Computed values

With DD-r2SCANH, we obtain for Al4SnSiTe2 in I-4, no. 82 (lattice parameters set to Al4SnSiSe2 values) a calculated band-gap energy of 1.3 eV.
Calculations on Cd5S2Se3 in I4/mmm, no. 139 with DFT-HSE06 yield a calculated band-gap energy of 0.5 eV.
Calculations on intermetallic Y3Rh2Au in P4/mmm, no. 123 with HSEsol yield a calculated band-gap energy of 0.0 eV.
Calculations on Ge2Te5 in C2/m, no. 12 ([100]–[010] shear strain: +5.4%) with SCAN yield a calculated band-gap energy of 0.4 eV.